Simulation summary

LaPd4CuSn2 [R-3m] | DFT-r2SCAN | electronic density of states N(E$_{F}$) with SO coupling: 0.52 per eV per atom